Simulation summary

| crystal | case | functional | lower bound on the size of the imaginary frequency along the reaction coordinate at the TS [cm⁻¹] |
|---|---|---|---|
| hydroxylated (101) surface of α-cristobalite SiO2, 4.9 OH nm⁻², all single silanols | reaction O-W(NtBu)2(NMe2)* + H2O → O-W(NtBu)2(OH)* + HNMe2 (co-reactant's ligand exchange; following O-H* + W(NtBu)2(NMe2)2 → O-W(NtBu)2(NMe2)* + HNMe2; the grafted W is bonded to one O of the surface), 1.63 nm² supercell | r²SCAN+rVV10 | 727 |